First-principles data

1. CpRh(η4-C4H6)/H₂O thermal ALD process for Rh on Rh(111), doses: 10 Pa for 2 s then 100 Pa for 10 s, with 5 s purges: a mean-field microkinetic model on optB88-vdW//rev-vdW-DF2 (worse than guessing on published processes) (remark: this model missed its lab check; the precursor already loosens a ligand as it lands; the model has no sink for the precursor's carbon, so any that stays limits growth) lowest temperature of the ALD window (scanned from 50 to 400 °C) 375 °C
2. Ru growth on Ru(0001) by thermal ALD (RuCp2 → O₂ → CH₃OH), doses: 10 Pa for 2 s then 100 Pa for 10 s then 100 Pa for 10 s, with 5 s purges: a mean-field microkinetic model on r2SCAN+rVV10//rev-vdW-DF2 (worse than guessing on published processes) (remark: this model missed its lab check; the model has no sink for the precursor's carbon, so any that stays limits growth) lowest temperature of the ALD window (scanned from 50 to 400 °C) 250 °C